{"formula": "W₂Mo₂Se₇Te", "sg": "Pm", "case": "Se_W⁰ (next to 5 Se and 1 Te), supercell size: 24 atoms", "xc": "PBE+D3(BJ)", "remark": "doubtful", "net spin moment of the cell [μB]": 0.341, "largest spin moment on one atom [μB]": 0.121}
{"formula": "OsSi", "sg": "R3", "case": "Ir_Os (site 2 of 2), doped with 12.5% iridium and biaxially strained by +1% in the (111) plane", "xc": "PBEsol", "lattice constant a [Å]": 6.774, "lattice constant c [Å]": 8.209, "mean distance from the doped site to its 4 nearest neighbours [Å]": 2.430, "change in volume per atom [%]": 0.279}
{"formula": "β-HgS", "observed": "C11 = 81.3 GPa (β, 300 K), C12 = 62.2 GPa (cubic), C44 = 26.4 GPa (cubic)", "xc": "PET-OMat-S (machine-learned potential)", "shear modulus (Hill average) [GPa]": 17.30, "Young's modulus (Hill average) [GPa]": 46.23, "elastic constant C11 [GPa]": 59.51, "elastic constant C12 [GPa]": 40.67, "elastic constant C44 [GPa]": 25.98, "Poisson's ratio (Hill average)": 0.336}
{"formula": "Ga4AlN5", "sg": "I-4", "xc": "PBEsol", "hole mass (harmonic mean over directions) [m_e]": 0.432, "shear modulus (Hill average) [GPa]": 109.1, "Young's modulus (Hill average) [GPa]": 275.1, "elastic constant C11 [GPa]": 309.4, "elastic constant C12 [GPa]": 116.0}
{"formula": "rock-salt PbTe(001)", "sg": "Fm3̄m", "case": "9.8 Å thick film", "observed": "PbTe (Fm-3m): ionisation energy = 5 eV (sum of gap and electron affinity)", "xc": "LDA", "ionization potential [eV]": 4.90}
{"formula": "CaZnBiF(100)", "sg": "P4/nmm", "case": "8.4 Å thick film", "xc": "LDA", "ionization potential [eV]": 2.92}
{"formula": "BeAlB", "sg": "F-43m", "case": "(110) surface, 3.5 Å film", "xc": "PET-OMat-S (machine-learned potential)", "surface energy [J/m²]": 1.67}
{"formula": "Cu₂GeTe₃(100)", "sg": "Imm2", "case": "6.4 Å thick film", "xc": "PBEsol", "work function [eV]": 5.06}
{"formula": "ZnCdGeSiO₆", "sg": "R3", "xc": "LDA", "mean electron mass [electron masses]": 0.25}
{"formula": "Cu2NI", "sg": "C2", "xc": "RPBE", "energy of formation [eV per atom]": 0.45}
{"formula": "HfTi₃Si₈", "sg": "Amm2", "case": "V_Si⁰ (next to 2 Hf, 4 Si and 2 Ti), vs. pure elements, 36 atoms/cell", "xc": "LDA", "remark": "doubtful: it includes the strain energy of another functional's geometry", "defect formation energy [eV]": 1.70}
{"formula": "W3GeSi5", "sg": "Fmm2", "xc": "PBE", "remark": "doubtful: it includes the strain energy of another functional's geometry", "energy of formation [eV per atom]": -0.25}